Simulation summary

crystal & symmetry & method & static permittivity \\
\hline
SrCrF4 & I4/mcm & PBE+U & 7.1 \\